First-principles data

PBEsol on HSE06 geometries predicts that a Na dopant on a Ga site in wurtzite GaN (No. 186) (charge -1, spin 1/2, about Cs symmetry, nucleus: Ga with 4 N at 1.94 to 1.96 Å, 3.44 Å from the atom with the most spin, mean of 2 alike) has a ⁶⁹Ga quadrupole coupling constant of 3.40 MHz and a local spin population from Voronoi analysis of -0.001 electrons. PBEsol on HSE06 geometries gives a N interstitial defect in beta-Ga<sub>2</sub>O<sub>3</sub> (No. 12) (charge +2, spin 1/2, about C1 symmetry, nucleus: Ga with 6 O at 1.89 to 2.21 Å, 2.78 Å from the atom with the most spin) a ⁶⁹Ga quadrupole coupling constant of 19.0 MHz and a local spin population from Voronoi analysis of 0.007 electrons. PBEsol on HSE06 geometries predicts that Ga on Zn's site next to N on O's site in InGaZnO4 (P2/m) (Ga and Zn ordered in rows, charge +1, spin 1/2, on the O site with 2 Ga and 2 Zn at a mean 2.03 Å, about Cs symmetry, nucleus: Ga with 3 O at 1.86 to 1.91 Å and 1 N at 1.93 Å, part of the defect, 1.93 Å from the atom with the most spin) has a ⁶⁹Ga quadrupole coupling constant of 16.6 MHz and a local spin population from Voronoi analysis of -0.004 electrons.